With vdW-DF-cx, we obtain for a film with its surfaces parallel to the (110) planes of barium vanadium trisulfide (thickness ~11 Å, Te replacing the outermost S atoms) a computed VBM–CBM gap of 0.00 eV.

Calculations on a rhenium substitutional on copper in Heusler TiCu2Al (x_Re = 12.5%) with GGA-PBEsol yield a near-Fermi-level density of states (DOS, window half-width ≈ 0.4 eV) of 0.491 states/eV per atom.

Calculations on ordered AlP0.5As0.5 (R-3m) with r²SCAN yield a near-Fermi-level density of states (DOS, window half-width ≈ 0.4 eV) of 0.277 states/eV per atom.

Calculations on an iridium substitutional on copper (site 1 of 2) in kesterite-type copper zinc tin selenide (1 of 10 replaced) with WC yield a computed gap between the highest occupied and lowest unoccupied levels of 0.000 eV.

With SCAN0, we obtain for a selenium substitutional on oxygen in double perovskite strontium aluminum tantalate (Fm-3m) (1 of 24 replaced) a computed max. energy gap near E_F of 5.567 eV and a computed gap between the highest occupied and lowest unoccupied levels of 5.567 eV.

Calculations on Cu2InAlS4 (Fmm2) with HLE16 yield an absorption edge at α = 10 μm⁻¹ of 2.954 eV, a spectral reflectance at 589 nm of 18.23 %, a RI at 589 nm of 2.484, an absorption index k at 589 nm of 0.114, a RI at 193 nm of 2.119 and an absorption index k at 193 nm of 1.112.

Calculations on Cd4FeOTe3Se (P1) with r²SCAN yield an atomic volume of 27.9 Å³ per atom.

With GGA-PBEsol, we obtain for a (10-10) slab of ZrCuAl (P-62m) (d_slab = 17.0 Å) a near-Fermi-level density of states (DOS, window half-width ≈ 0.2 eV) of 0.712 states/eV per atom.

Calculations on Cs2TlH3F6 (C2/m) with r²SCAN yield a formation energy of -2.21 eV atom⁻¹.

With DFT-LDA, we obtain for a (10-11) slab of Au6Cu7 (R-3m) (d_slab = 8.4 Å) an electron work function of 5.04 eV.

With GGA-PBEsol, we obtain for the neutral yttrium vacancy in Y2GaSi2 (P4/mbm) (30 atoms per supercell, pure elements as reference) (remark: doubtful) an energy of formation of 3.54 eV.

With r²SCAN, we obtain for a (110) slab of Ag5Cu2 (I4/mmm) (d_slab = 10.0 Å) an electron work function of 4.23 eV.

Calculations on As substituting for Te in Pb2SeTe (Pmn21) (1 in 8) with GGA-PBEsol yield a length of lattice vector a of 4.431 angstrom, a b-axis length of 12.54 angstrom, a c of 4.381 angstrom, a ⟨d⟩ from the doped site to its 6 NNs of 2.981 angstrom and a relative change in volume per atom of -1.903 %.

Calculations on Zn substituting for Al (site 1 of 3) in GaAl3N2As2 (Pm) (1 in 12) with r²SCAN yield a length of lattice vector a of 5.782 angstrom, a b-axis length of 3.506 angstrom, a c of 6.241 angstrom, a ⟨d⟩ from the doped site to its 2 NNs of 2.176 angstrom and a relative change in volume per atom of 0.120 %.

With SevenNet-l3i5 (machine-learned potential), we obtain for NaNdSe2 (R-3m) a formation energy of -1.69 eV atom⁻¹.

With HSE, we obtain for a (010) slab of CsRbPdSe2 (Imm2) (d_slab = 19.0 Å) a computed VBM–CBM gap of 1.24 eV.

Calculations on a (110) slab of Sc4AsSe4 (I4/m) (d_slab = 12.0 Å) with GAM yield an electron work function of 3.80 eV.

With HSE, we obtain for a (010) slab of La2OS2 (Cmc21) (d_slab = 7.6 Å) an EA of 2.30 eV.

Calculations on a vanadium substitutional on silicon (site 1 of 2) in silicon(IV) oxide (C2/c) (x_V = 16.7%) with GGA-PBEsol yield a total spin magnetic moment of the cell of 1 μ_B and a largest single-site spin moment (m_max) of 0.747 μ_B.

With DFT-LDA, we obtain for the neutral nickel vacancy in Ni2Al9 (P21/c) (44-atom simulation cell) a near-Fermi-level density of states (DOS, window half-width ≈ 0.4 eV) of 0.335 states/eV per atom.

Calculations on a neutral native lanthanum interstitial in La4GeP2Se (P2/m) (32-atom simulation cell) with HSE yield a near-Fermi-level density of states (DOS, window half-width ≈ 0.4 eV) of 0.242 states/eV per atom.

With SevenNet-l3i5 (machine-learned potential), we obtain for a lithium substitutional on iron (site 2 of 4) in Fe13Ge3 (Pm-3m) (1 of 26 replaced) a substitution energy E_sub of 0.73 eV.

Calculations on the (101) surface of IrNiSn4 (P4/mmm) (3.6 Å film) with vdW-DF-C09 yield an electron work function of 4.12 eV.

With HSE12, we obtain for a (11-20) slab of Li6NCl3 (P-3m1) (d_slab = 3.6 Å) an EA of 1.61 eV.